Computed values

When Na4NpO5 [#87] is calculated with r2SCAN (remark: doubtful), the B0 is 56 GPa.

When Sr2NiPt3Si4 [#115] is calculated with PBEsol, the B0 is 124 GPa.

We ran MACE-MPA-0 (machine-learned potential) on Sr2CaHf3O9 [#6] and found that its B0 is 158 GPa.

When Mo3Hg [#223] is calculated with HSE06, the B0 is 245 GPa.

We ran PBEsol on Rb2CdPbTe4 [#121] and found that its B0 is 17 GPa.

We ran r2SCAN on Co2FeGa [#225] and found that its B0 is 202 GPa.

We ran PBEsol on NaBiTi2O6 (sodium bismuth titanate) [#12] and found that its B0 is 70 GPa.

We ran PET-OMat-S (machine-learned potential) on Nb2Pd [#69] and found that its B0 is 170 GPa.